Computed values

[vdW-DF3-opt2] Cs2PtCl2Br2 (Pmm2), -1% biaxial strain in the (001) plane: V/N = 37.1 Å³/atom
[DFT-PBEsol] Sn2RbCsO3 (R-3m), -2.4% biaxial strain parallel to (10-10): lowest ω_opt(Γ) (< 0 if imaginary) = 35.98 cm^-1
[DFT-r2SCAN] HgCdSTe (R3m), -2.4% biaxial strain parallel to (10-10): lowest ω_opt(Γ) (< 0 if imaginary) = 10.40 cm^-1
[DFT-PBEsol] AlGa2Pd2 (P-3m1): K0 = 133 GPa